Calculated properties

| Crystal | Case | Theory | Remark | Result |
|---|---|---|---|---|
| CaF2(111) surface | reaction Ca(NH3)* + 2 F* → Ca vacancy + CaF2(NH3)(g) at a top Ca atom (originally bonded to 7 F), A = 1.52 nm² per surface cell | rev-vdW-DF2//r2SCAN+rVV10 | not checked against measurements | desorption energy of the etch product 5.59 eV |
| NbH2Cp adsorbed on Si-terminated NbSi2(10-12) | - | RPBE//rev-vdW-DF2 | the same calculation in rev-vdW-DF2 missed its lab check; the surface itself rearranges | formation energy (against Nb(s), CH4(g) and H2(g)) 4.25 eV |
| Mo substituting for one Zr atom at a depth of 4.6 Å in Si-terminated ZrSi2(021) | axes c < a < b | rev-vdW-DF2 | - | height of Mo above the clean surface's top atoms -4.66 Å; displacement of Mo from the lattice site 0.08 Å; distance from Mo to the nearest Si 2.63 Å; Bader charge of Mo 0.32 e; largest displacement of a host atom 0.10 Å |
| O-precovered Ru(0001) (0.25 ML, hcp sites, 2×2) | surface Ru atom (bonded to O and 9 Ru, and to Cl of the adsorbate; 1.1 Å below the adsorbate-free surface's top heavy atom; one of 5 alike) beside reacted Cl2 (split into 2 × Cl (on Ru)), at a coverage of 0.99/nm² | RPBE ΔSCF on r2SCAN+rVV10 geometries | other products may be lower | core-level Ru 3d5/2 binding energy (from the Fermi level, calibrated to one measured line) 280.21 eV; core-level Ru 3d5/2 binding-energy shift (relative to the substrate's own line) 0.21 eV |
| Al_ads on the Al/Cu-terminated (100) surface of CuAl (C2/m) | ideal bulk cut, most stable termination, unit cell with β = 125° | RPBE + transition-state theory with r2SCAN vibrations | the same calculation in r2SCAN missed its lab check on pure metals' adatoms; a lower path may exist; this ideal face wouldn't be stable in equilibrium | log10 of the defect's own diffusion coefficient in cm²/s at 300 °C (across [0-10]) -9.0; log10 of the surface mass-transport diffusivity δD in cm³/s at 100 °C (across [0-10], stoichiometric crystal) -25.8; log10 of the surface mass-transport diffusivity δD in cm³/s at 300 °C (across [0-10], stoichiometric crystal) -19.8; log10 of the surface mass-transport diffusivity δD in cm³/s at 400 °C (across [0-10], stoichiometric crystal) -18.2 |
| As substituting for Si at the coincidence interface of B20 CoSi(001) with O-terminated α-quartz SiO2(0001) | one solute atom per 1.54 nm², matched at 8:7 surface cells, rotated by 0°, SiO2 strained by 2.9% and 1.8% | PBEsol | the same calculation in r2SCAN missed its lab check; an idealized interface, with no sites tried inside the SiO2; the partner has distorted; the host has moments that may be an artifact; the interface was relaxed in a higher electronic state; the conductor would break within itself first; the fracture surfaces are metastable; the bare oxygen-rich face may have a lower form | Rice-Wang change in the work of separation per solute atom (negative if embrittling) (solute on the CoSi fracture surface) -1.38 eV |
| H on O's site in a stack of amorphous SiO2 between Ru(0001) electrodes with 1.1 more O per nm² | 1.3 Å from the electrode's outer plane at interface 1, at a site bonded to 1 Ru + 1 Si, 10.5×10¹³ per cm² | PBEsol | one site in one model; the defect moves or rebonds away from this site | number of Bader electrons that the electrode gains from the defect 0.34; Bader charge of the H atom -0.22 e |
| amorphous indium gallium oxide with an atomic In:Ga ratio of 1:5 | O atom (bonded to 1 In and 2 Ga; 2.83 Å from the defect) at an O vacancy holding one H (charge +1; as H on metal; the missing O was bonded to 3 Ga; nearest metals Ga at 1.8 Å, Ga at 1.8 Å, Ga at 2.2 Å, Ga at 3.5 Å and Ga at 3.9 Å) | r2SCAN | such values missed their lab check; a learned potential made the glass | quadrupole coupling C_Q of ¹⁷O 5.01 MHz; field-gradient asymmetry η 0.43 |